First-principles data

Crystal, Case, Theory, Remark, Result
anatase TiO2 with 1 Be for Ti and 2 F for O in 8 formula units, "lowest arrangement found, stress-free, space group P1, the ideal anatase cell's axes a ≤ b", r2SCAN+rVV10, "this method missed its lab check; the cell is polar, so this may be a frozen ferroelectric's response", frequency of the soft mode polarized along a 140 cm^-1; soft-mode frequency along the b axis 242 cm^-1; soft phonon frequency for polarization along c 356 cm^-1; soft-mode share of the a-axis lattice permittivity 0.12; relative contribution of the soft mode to the lattice dielectric constant along b 0.12; fraction of the c-axis ionic permittivity due to the soft mode 0.21
WCl6 adsorbate on the clean (111) surface of rhodium, "coverage 1.01 per nm², reacted: split into WCl5 (on Rh) and Cl (on Rh), 1 W-Cl bond opened", r2SCAN+rVV10, this method missed its lab check; other products may be lower, reactive adsorption energy relative to the gas-phase molecule (negative = exothermic) -5.53 eV